compound; case; theory; remark; result
amorphous 2:3:1 indium-gallium-zinc oxide; "metal with a share of the trapped electrons at an O vacancy holding one H (charge -1; with two electrons trapped on metals)"; r2SCAN ΔSCF; "not checked against measurements; a learned potential made the glass; some sites may ionize in a larger cell; some sites aren't minima in HSE06; some sites include a lasting rearrangement of the glass; most sites are probably less stable than at charge +1"; "scatter (1σ) of the core-level Ga 2p binding-energy shift (over 24 sites where that is Ga) 0.28 eV; scatter (1σ) of the core-level In 3d binding-energy shift (over 26 sites where that is In) 0.26 eV"
(111)-oriented germanium in which every top surface atom carries one H atom; etch step (*Ge)GeBr3 + HCl(g) → *GeH + GeBr3Cl(g) (HCl breaking the last Ge-Ge back bond), supercell cross-section 1.25 nm²; r2SCAN+rVV10; its k-points omit Γ, so the gap may be too wide; lowest unoccupied level of the slab (after the step, with any gaseous product gone, relative to vacuum) -3.20 eV